r2SCAN gives the (112̄0) ordered Hg₀.₅Zn₀.₅S surface (R3m, no. 160) (5.9-Å-thick slab) an ionization energy of 6.1 eV. PBEsol gives the (001) Si surface (5.4-Å-thick slab passivated with hydrogen) an ionization energy of 5.4 eV. HSE06 gives a sheet of InTe (P63/mmc) (2 layers) an ionization energy of 5.4 eV. HSE06 predicts that an ultrathin sheet of Cd₂AsI (P3m1, no. 156) (1-layer) has an ionization energy of 4.6 eV. LDA predicts that an ultrathin sheet of CuGaBr₄ (P2/m, no. 10) (3-layer stack) has an ionization energy of 5.5 eV. PBE+D3 gives the (110) zinc-blende MgTe surface (20.7-Å-thick slab) an ionization energy of 5.1 eV. PBEsol gives the (010) surface of BaSnS2 (P21/c) (18.1 Å film) an ionization energy of 3.7 eV. LDA predicts that the (11-20) surface of ilmenite NaSbO3 (R-3) (5.3 Å film) (remark: doubtful: the cells may differ in a second way, such as a distortion that only some of them made, so their differences needn't come from the stated change) has an ionization energy of 6.8 eV. HSE06+D3(BJ) predicts that an ultrathin sheet of ordered Sb₂Se₁.₅Te₁.₅ (Cm, no. 8) (2-layer stack) (remark: doubtful) has an ionization energy of 5.5 eV. HSE06@PBE gives the (110) ordered Ge₀.₅Si₀.₅O₂ surface (C222₁, no. 20) (5.1-Å-thick slab) an ionization energy of 9.8 eV. PBEsol gives the (001) LiNbO₃ surface (C2/c, no. 15) (14.7-Å-thick slab) an ionization energy of 6.2 eV. HSEsol gives a sheet of Hf2TiS3Se3 (Cm) (2 layers) an ionization energy of 6.1 eV.